Computed values

crystal & symmetry & system & theory & remark & result \\
\hline
vysotskite (PdS) & P42/m & Br substituting for S, 1 in 16 & SCAN+rVV10 & doubtful: it includes the strain energy of another functional's geometry & substitution energy 0.93 eV \\
Mg2Pd4Pt2B & #139 & - & PET-OMat-S (machine-learned potential) & - & transverse speed of sound in a polycrystal 2.300 km/s; elastic Debye temperature 312.1 K \\
WAs2 & C2/m & Au substituting for W, 1 in 12 & r2SCAN-L & - & density of states within about 0.4 eV of the Fermi level 0.427 states/eV per atom \\
(101) Hf4ZrCu surface & #123 & film thickness 12.1 Å & DFT (PBEsol) & - & density of states within about 0.2 eV of the Fermi level 0.991 states/eV per atom \\
Al4Si & I4/m & (110) surface, 13.2 Å film & r2SCAN meta-GGA & - & density of states within about 0.2 eV of the Fermi level 0.394 states/eV per atom \\
Mn11Si5 & #221 & V_Mn× center (next to 8 Mn), 32-atom host supercell, Si-rich regime & MACE-MPA-0 (machine-learned potential) & - & formation energy 1.00 eV \\
(010) Hf5ZrRu6 surface & #65 & film thickness 6.8 Å & GAM & doubtful: it includes the strain energy of another functional's geometry & surface energy 2.72 J/m² \\
MgSc2SnO6 & - & thin film exposing the (10-10) face, slab thickness of about 9 Å, indexed in the ordered cell, Sc atoms nearest the surface replaced with Ga & HISS & - & theoretical smallest direct gap 2.966 eV \\
YScAgCu & #99 & Li_Cu center, 1-in-8 replacement & r2SCAN meta-GGA & - & lattice constant a 3.424 Å; lattice constant c 6.978 Å; mean distance from the doped site to its 13 nearest neighbours 3.112 Å; change in volume per atom 0.961 % \\
V4Ni2Pd & #65 & - & DFT (PBEsol) & - & volume 12.5 Å³ per atom \\
spinel zinc cobaltite & - & Zn_Co× center, 28-atom cell, μ_i = μ_i(pure element) & DFT (PBEsol) & - & formation energy 0.18 eV \\
RuNi4Si10 & #12 & Pt_Ni center (site 2 of 2), 1-in-12 replacement & DFT (PBEsol) & - & density of states within about 0.4 eV of the Fermi level 0.262 states/eV per atom \\